DFT results

InGaZnO4 (amorphous, low density, 5.53 g/cm³), O atom (bonded to 3 In and 1 Zn; to 3 In without the defect; 3.49 Å from the defect) at an O vacancy holding one H (charge -1; as H on metal; the missing O was bonded to 2 In and 1 Ga; nearest metals Ga at 2.0 Å, In at 2.6 Å, In at 2.9 Å, Ga at 2.9 Å and Zn at 3.3 Å) by HSE06 on r2SCAN geometries (remark: such values missed their lab check; a learned potential made the glass; metals trap two of the electrons, and in HSE06 such forms are almost never as stable as charge +1) => ¹⁷O quadrupole coupling constant (C_Q) 3.07 MHz